First-principles data

crystal, case, method, remark, result
non-crystalline SiO2 with 4.1 F atoms per square nanometre, "ligand transfer F* + SiCl3(CH3) → Cl* + SiFCl2(CH3), which hands Cl to a top Si atom (originally bonded to 3 O and 1 F), 1.45 nm² surface cell", transition-state theory on RPBE//r²SCAN+rVV10, "r2SCAN+rVV10 missed its lab check on barriers; one patch of a glass that a learned potential made; the surface is metastable, as it has a lower form", "base-10 logarithm of the forward rate per unoccupied site in s⁻¹, from the gas at 1 Torr, 150 °C -28.4; base-10 logarithm of the forward rate per unoccupied site in s⁻¹, from the gas at 1 Torr, 250 °C -22.9; base-10 logarithm of the forward rate per unoccupied site in s⁻¹, from the gas at 1 Torr, 350 °C -19.1"
C at the coincidence interface of Cu(111) with Si-terminated 3C-SiC(111), "one solute atom per 0.72 nm², matched at 13:9 surface cells, rotated by 13.9°, SiC strained by -1.4% and -1.4%", r²SCAN, "this method missed its lab check; an idealized interface, with no sites tried inside the SiC; the conductor would break within itself first", "Rice-Wang change in work of separation per solute atom, solute on the Cu fracture surface (negative if embrittling) 0.19 eV; change in work of separation per area for cleavage that leaves the solute on copper 0.04 J/m²"
Al(C2H5)Cl* dissociation to AlCl* + C2H5* on NiAl(100)-Al, -, r²SCAN+rVV10//rev-vdW-DF2, the same calculation in rev-vdW-DF2 missed its lab check, activation energy from the adsorbed reactant 0.42 eV
clean AlN(10-10) surface, "surface N atom (bonded to 3 Al, and to Al of the adsorbate; 0.1 Å above the adsorbate-free surface's top heavy atom) beside reacted AlMe2(OiPr) (split into C4H10AlO (on Al and N) and CH3 (on Al)), coverage 0.59 × 10¹⁴ cm⁻²", r²SCAN ΔSCF on r²SCAN+rVV10 geometries, "its lab check passed, but had no case like this; other products may be lower", "N 1s binding energy (referenced to the vacuum level of the adsorbate-free surface, calibrated to one measured line) 401.55 eV; EB(N 1s) − EB(substrate N 1s) 0.44 eV; initial-state N 1s chemical shift referenced to the substrate signal 0.57 eV; screening component of the substrate-referenced nitrogen 1s binding-energy shift -0.13 eV"
"freestanding Hf0.5Zr0.5O2 membrane with (100) faces and 6 cation layers, derived from the antipolar orthorhombic Pbca polymorph", "indexing cell 10.0 × 5.2 × 5.1 Å, alternate-plane Hf/Zr order, adsorbate per face: 2 O as peroxide per 27 Å²", HSE06 on r²SCAN+rVV10 geometries, not checked against measurements; the k-mesh can miss a band edge, "electron affinity from the bulk CBM, averaged over both surfaces 4.88 eV"
clean W(100), "one impact of a neutral 25 eV He atom, θ = 0°, trajectory passing 1.16 Å from one outermost W and 1.63 Å from a second outermost W, substrate at 0 K", r²SCAN molecular dynamics, "one trajectory, not a mean", "final Ek(remaining atoms) at t = 400 fs 7.06 eV; change in potential energy ΔU at the end of the trajectory, t = 400 fs 13.99 eV; time-integrated power lost through damping to the surrounding solid at the end of the 400 fs trajectory 4.08 eV"
amorphous phase of In-Ga-Zn-O with 3:2:1 cation stoichiometry, "In atom (bonded to 6 O; 3.64 Å from the defect) at an O vacancy (charge 0; the missing O was bonded to 3 In and 1 Ga; nearest metals Ga at 1.6 Å, In at 2.0 Å, In at 2.6 Å, In at 2.6 Å and In at 3.6 Å)", HSE06 on r²SCAN geometries, "such values missed their lab check, which had only other elements; a learned potential made the glass", nuclear quadrupole interaction constant C_Q(¹¹⁵In) -190 MHz
formation of COOH* and H* from HCOOH* on the Rh(111) slab with Cp preadsorbed at a surface density of 1.3 nm⁻², surface cell area 1.57 nm², harmonic transition-state theory on optB88-vdW//rev-vdW-DF2, the same calculation in rev-vdW-DF2 missed its lab check on clean surfaces' barriers; any barrier to entering the layer is left out, "log10 of the reactive sticking probability at 300 °C, assuming no blocking by the layer -0.6"
amorphous Ga-Zn oxide (Ga:Zn = 1:5), "H atom (neighbours Zn at 1.64 Å (which has 3 O), Zn at 1.79 Å (3 O); nearest O at 2.49 and 2.67 Å) at an O vacancy holding one H (charge +1; as H on metal; the missing O was bonded to 5 Zn; nearest metals Zn at 1.9 Å, Zn at 2.3 Å, Zn at 2.3 Å, Zn at 2.4 Å and Zn at 2.7 Å)", HSE06 on r²SCAN geometries, "such values missed their lab check, which had only other elements; a learned potential made the glass", C_Q (e²qQ/h) of ²H 0.053 MHz; EFG asymmetry parameter η 0.56
"PF3/IrSi(011) (b < a < c setting, Si-terminated) with 16.5 Si/nm² preadsorbed", surface cell area 1.57 nm², r²SCAN+rVV10//rev-vdW-DF2, the same calculation in rev-vdW-DF2 missed its lab check on clean surfaces; it binds differently on the clean surface, change in adsorption energy relative to the clean surface (positive = weaker binding) 1.33 eV
zinc-blende GaP, "Re replacing Ga (Re_Ga), spin-polarized, total moment 0 μB at charge state 0 and 1 μB at charge state -1", HISS, such values missed their lab check, "photoluminescence linewidth at 0 K for recombination of a conduction-band electron with the defect in charge state 0 0.14 eV; spectral width of the emission at T = 0 K (h⁺ capture, initial q = -1) 0.15 eV"
gas-phase ligand exchange Ru(acac)2(CO)2 + SiH2I2 → Ru(acac)I(CO)2 + SiH2IOC(CH3)(CHC(CH3)(O)), acac: acetylacetonate, ωB97X-D3(BJ), -, 298 K reaction entropy at 1 bar 21.5 J/(mol K); zero-point energy correction to the reaction enthalpy 1.1 kJ/mol